Sn2Pd9Te (P4/mmm) was studied in r2SCAN, where its interband part of Im ε(ω) at a photon energy of 3 eV equals 11 and its interband part of Im ε(ω) at a photon energy of 5 eV equals 6.1.

Sm2SiO4Te (Pbcm) was studied in r2SCAN, where its average Bader volume of Sm equals 15.9 Å³, its average Bader volume of Si equals 2.8 Å³, its average Bader volume of O equals 13.4 Å³ and its average Bader volume of Te equals 35.6 Å³.

NbTiHf (C2/m) was studied in r2SCAN, where its V_zz at the Hf nucleus equals -12.1 ×10²¹ V/m², its electric field gradient asymmetry η at the hafnium nucleus equals 0.74, its magnitude of the Hf quadrupole coupling constant equals 990 MHz, its highest-frequency Hf NQR line equals 200 MHz, its V_zz at the Ti nucleus equals 1.85 ×10²¹ V/m² and its electric field gradient asymmetry η at the titanium nucleus equals 0.61.

MnScInTe3 (P21/m) was studied in r2SCAN+rVV10 shifted to the HSE06 gap, where its theoretical onset energy in excess of the band gap E_g equals 0.69 eV, its direct absorption onset at α = 10 μm⁻¹ equals 2.07 eV, its direct absorption coefficient at 589 nm equals 12 per μm and its ideal solar cell efficiency for a 0.5 μm thick absorber with direct absorption only equals 14.6 %.

Within r2SCAN, La5Si3O (I4/mcm) is found to have a number of electrons in occupied 2p states per O atom of 4.6 and a DOS-weighted average of E − E_F over occupied O 2p states of -5.08 eV.

SnRh2Y (P6_3/mmc) was studied in r2SCAN, where its V_zz at the Y nucleus equals -5.75 ×10²¹ V/m², its electric field gradient asymmetry η at the yttrium nucleus equals 0.00, its V_zz at the Rh nucleus equals -2.85 ×10²¹ V/m², its electric field gradient asymmetry η at the rhodium nucleus equals 0.00, its V_zz at the Sn nucleus equals 14.5 ×10²¹ V/m² and its electric field gradient asymmetry η at the tin nucleus equals 0.00.

Ag2CsAtCl2 (P2_1/m) was studied in r2SCAN+rVV10, where its average Bader charge of Cs equals 0.86 e, its average Bader charge of Ag equals 0.37 e, its average Bader charge of At equals -0.21 e and its average Bader charge of Cl equals -0.69 e.

Within r2SCAN+rVV10, C14H15BrINO2 (P-1) is found to have a V_zz at the N nucleus of -6.77 ×10²¹ V/m², an electric field gradient asymmetry η at the nitrogen nucleus of 0.60, a magnitude of the N quadrupole coupling constant of 3.35 MHz, a highest-frequency N NQR line of 3.01 MHz, a V_zz at the I nucleus of 113 ×10²¹ V/m² and an electric field gradient asymmetry η at the iodine nucleus of 0.08.

Within r2SCAN+rVV10, EuK3P2S8 (P2_1) is found to have a formation energy from the elements of -1.18 eV/atom.

Pt2MgSc2La (P-3m1) was studied in r2SCAN, where its unscreened intraband plasma energy equals 3.44 eV, its lowest of the three principal unscreened plasma energies equals 3.36 eV, its lowest plasmon frequency equals 12.12 eV, its quasi-static Q_LSPR (−ε_1/ε_2) at 633 nm equals 0.13, its total solar absorptance of an opaque surface equals 44 % and its daylight transmittance of a 10 nm film equals 31 %.

Within r2SCAN, SnAu10Ba (Pmmm) is found to have a density of states at the Fermi level with spin-orbit coupling of 0.38 per eV per atom.

The 119Sn Mössbauer resonance in Sn3S2Cl2 (C2/m) was studied in r2SCAN+rVV10, where its site-averaged isomer shift δ_IS (CaSnO3 or SnO2 reference) equals 3.65 mm/s.